radium gadolinium silver sulfide Ra2GdAg5S6 in #12
functional: DFT-r2SCAN
nearest neighbours (Ag–S): 2.40 Å
nearest neighbours (Gd–S): 2.80 Å
nearest neighbours (Ra–S): 3.25 Å

intermetallic WRu3 in #25
functional: DFT-r2SCAN
calculated band gap with spin-orbit coupling: 0.00 eV

intermetallic Ti2Ta2In in #139
functional: DFT-r2SCAN
shear modulus: 68.8 GPa
Young's modulus: 177 GPa
Poisson ratio: 0.28
density: 10.4 g/cm³
hydrostatic bulk modulus: 137 GPa
universal anisotropy index: 0.51

cesium silver neptunium oxide Cs2AgNpO6 in #139
functional: DFT-r2SCAN
remark: Its Ag is formally divalent, but has no moment here. Opposed spins weren't tried, and may lie lower and have a far wider gap, so this state and its values may be false
electron effective mass: 1.40 electron masses